Simulation summary

Q: What does PBEsol give for scandium tantalate (Cmc21) (at 5 GPa)?
A: The lattice constant a is 3.712 Å, the b-axis lattice constant is 15.21 Å, the unit-cell parameter c is 5.132 Å, the density is 6.647 g/cm^3, the average nearest-neighbor distance ⟨d_NN⟩ is 1.941 Å and the minimum first-shell distance around O is 1.841 Å.